{"formula": "In1 Ni2 Pd1 Sb1", "sg": "No. 156", "case": "+3% equibiaxial strain in (0001)", "xc": "BEEF-vdW", "density of states within about 0.2 eV of the Fermi level [states/eV per atom]": 0.614, "energy relative to the unstrained cell [meV/atom]": 20.88, "mean in-plane stress, positive in tension [GPa]": 6.221}
{"formula": "Au1 Cu3 Pd1", "sg": "No. 15", "xc": "HSE06", "density of states within about 0.2 eV of the Fermi level [states/eV per atom]": 0.225}
{"formula": "Ag2 Eu1 Si2", "sg": "No. 139", "case": "+1.6% (110) biaxial strain, out-of-plane dimension fixed", "xc": "r2SCAN", "density of states within about 0.2 eV of the Fermi level [states/eV per atom]": 1.029, "spin polarisation near the Fermi level [%]": 73.96, "largest spin moment on one atom [μB]": 6.414}
{"formula": "ordered Cd0.5Hg0.5Se0.5Te0.5", "sg": "No. 129", "xc": "LDA", "density of states within about 0.2 eV of the Fermi level [states/eV per atom]": 0.472}
{"formula": "Ga1 Ru1", "sg": "No. 71", "xc": "HSE06", "density of states within about 0.2 eV of the Fermi level [states/eV per atom]": 0.426, "mean Fermi velocity [10⁵ m/s]": 6.862}
{"formula": "Cu1 Ir1 La1", "sg": "No. 74", "xc": "r²SCAN+SOC", "density of states within about 0.2 eV of the Fermi level [states/eV per atom]": 0.465}
{"formula": "Ge2SiC", "sg": "R-3m", "case": "at 1.5 GPa", "xc": "MS0", "density of states within about 0.2 eV of the Fermi level [states/eV per atom]": 0.159}
{"formula": "Cu7Si2", "sg": "P-3m1", "case": "at 3 GPa", "xc": "PBEsol", "density of states within about 0.2 eV of the Fermi level [states/eV per atom]": 0.237}
{"formula": "Ag1 In2 Ni1 Pd2", "sg": "No. 156", "case": "+2% (11-20) biaxial strain, out-of-plane dimension fixed", "xc": "PBEsol", "density of states within about 0.2 eV of the Fermi level [states/eV per atom]": 0.463, "energy relative to the unstrained cell [meV/atom]": 11.96, "mean in-plane stress, positive in tension [GPa]": 5.648}
{"formula": "ordered PbSi0.6Ge0.4", "sg": "No. 8", "xc": "PBEsol", "density of states within about 0.2 eV of the Fermi level [states/eV per atom]": 0.288}
{"formula": "Cu6Pd2BiSb", "sg": "P-6m2", "case": "on the lattice of Cu6In2BiSb", "xc": "r2SCAN", "remark": "doubtful: the k-mesh, or the interpolation on it, may be too coarse", "density of states within about 0.2 eV of the Fermi level [states/eV per atom]": 0.335}
{"formula": "Co1 Fe1 Ge1 Ti1", "sg": "No. 216", "case": "lattice fixed to that of CrFeCoGe", "xc": "r²SCAN+rVV10", "density of states within about 0.2 eV of the Fermi level [states/eV per atom]": 0.421, "mean Fermi velocity [10⁵ m/s]": 2.709, "spin polarisation near the Fermi level [%]": 96.12, "largest spin moment on one atom [μB]": 0.781}
{"formula": "Al4 As1 N3", "sg": "No. 8", "xc": "r2SCAN", "density of states within about 0.2 eV of the Fermi level [states/eV per atom]": 0.027}
{"formula": "Ag2 I6 Mn1", "sg": "No. 225", "xc": "PBEsol+SOC", "density of states within about 0.2 eV of the Fermi level [states/eV per atom]": 0.428, "largest spin moment on one atom [μB]": 3.264, "largest orbital moment on one atom, in size [μB]": 0.088}
{"formula": "Au2 Ga2 Sr1", "sg": "No. 129", "case": "under an applied pressure of 4 GPa", "xc": "HSEsol+SOC", "density of states within about 0.2 eV of the Fermi level [states/eV per atom]": 0.342}
{"formula": "In1 Lu5 Ru4", "sg": "No. 123", "xc": "r2SCAN", "density of states within about 0.2 eV of the Fermi level [states/eV per atom]": 0.576, "shear modulus (Hill average) [GPa]": 51.63, "Young's modulus (Hill average) [GPa]": 133.4, "elastic constant C11 [GPa]": 208.9, "elastic constant C12 [GPa]": 69.11, "elastic constant C13 [GPa]": 73.14}
{"formula": "URuSn5", "sg": "P4/mmm", "xc": "PBEsol", "density of states within about 0.2 eV of the Fermi level [states/eV per atom]": 1.294, "spin polarisation near the Fermi level [%]": 61.93, "shear modulus (Hill average) [GPa]": 45.57, "Young's modulus (Hill average) [GPa]": 117.9, "elastic constant C11 [GPa]": 154.9, "elastic constant C12 [GPa]": 62.85}
{"formula": "Al2 Co1 Fe4", "sg": "No. 166", "case": "under an applied pressure of 2 GPa", "xc": "PBEsol", "remark": "doubtful: the average over energy may be far from the value at the Fermi level itself, and can even change the other way", "density of states within about 0.2 eV of the Fermi level [states/eV per atom]": 0.865}
{"formula": "Nb9 Ti1", "sg": "No. 123", "xc": "r2SCAN", "density of states within about 0.2 eV of the Fermi level [states/eV per atom]": 1.552}
{"formula": "Ge2 Mg1 Sc2", "sg": "No. 127", "case": "+2.25% shear, axes [001] and [110]", "xc": "OFR2", "density of states within about 0.2 eV of the Fermi level [states/eV per atom]": 0.303}
{"formula": "Hf2 N5 Nb1 Ti2", "sg": "No. 166", "case": "+2.4% equibiaxial strain in (0001)", "xc": "HSE06", "density of states within about 0.2 eV of the Fermi level [states/eV per atom]": 0.262, "energy relative to the unstrained cell [meV/atom]": 18.01, "mean in-plane stress, positive in tension [GPa]": 11.20}
{"formula": "Ag2 Ga2 La1", "sg": "No. 139", "xc": "r2SCAN", "density of states within about 0.2 eV of the Fermi level [states/eV per atom]": 0.497}
{"formula": "Nb1 Ni2 Si4 Zr1", "sg": "No. 99", "xc": "PBEsol", "density of states within about 0.2 eV of the Fermi level [states/eV per atom]": 0.708}
{"formula": "S4 Se2 V1 Zr2", "sg": "No. 156", "case": "under an applied pressure of 6 GPa", "xc": "optPBE-vdW", "density of states within about 0.2 eV of the Fermi level [states/eV per atom]": 0.391, "spin polarisation near the Fermi level [%]": -28.67, "largest spin moment on one atom [μB]": 0.807}
{"formula": "full-Heusler FeCo2Ge", "xc": "PBEsol", "remark": "doubtful: the average over energy may be far from the value at the Fermi level itself, and can even change the other way", "density of states within about 0.2 eV of the Fermi level [states/eV per atom]": 1.237}
{"formula": "Pb3 Pt2", "sg": "No. 164", "case": "lattice fixed to that of Pt2In3", "xc": "r²SCAN+SOC", "density of states within about 0.2 eV of the Fermi level [states/eV per atom]": 0.395}
{"formula": "Cr1 Mn8", "sg": "No. 139", "xc": "r2SCAN", "remark": "doubtful: a missing or small moment may come from starting with too little spin, or none", "density of states within about 0.2 eV of the Fermi level [states/eV per atom]": 1.221}
{"formula": "Sn2MoSe2Te4", "sg": "P3m1", "xc": "r²SCAN+rVV10", "density of states within about 0.2 eV of the Fermi level [states/eV per atom]": 0.366}
{"formula": "Ge1 Pd4", "sg": "No. 125", "xc": "PBEsol", "remark": "doubtful", "density of states within about 0.2 eV of the Fermi level [states/eV per atom]": 0.488}
{"formula": "Fe2 Mn1 Ni1", "sg": "No. 123", "case": "+1.6% (001) biaxial strain, out-of-plane dimension fixed", "xc": "HSE12s", "density of states within about 0.2 eV of the Fermi level [states/eV per atom]": 0.356, "spin polarisation near the Fermi level [%]": -50.60, "largest spin moment on one atom [μB]": 3.682}
{"formula": "Mo1 Nb7", "sg": "No. 123", "case": "-0.75% equibiaxial strain in (110)", "xc": "HSE06", "density of states within about 0.2 eV of the Fermi level [states/eV per atom]": 0.987, "energy relative to the unstrained cell [meV/atom]": 0.756, "mean in-plane stress, positive in tension [GPa]": -0.986}
{"formula": "Nb4W5Mo", "sg": "P4/mmm", "xc": "r2SCAN", "density of states within about 0.2 eV of the Fermi level [states/eV per atom]": 0.494}